Simulation summary

At the HSE06 + transition-state theory with a kT/h prefactor level, a Si•(Si₂O) dangling bond near the SiO2/Si0.75Ge0.25(001) interface with the Si0.75Ge0.25 held to the Si in-plane lattice (0.7 Å into the Si0.75Ge0.25 from interface 2, total charge +1, reaction: Si-F → bare Si + F in a nearby bond) (remark: one path at one site in one model; more than one step, with one saddle converged; not checked against measurements) shows a log10 of the reverse rate per second (at 125 °C) of -3.3 and a log10 of the reverse rate per second (at 400 °C) of 3.6.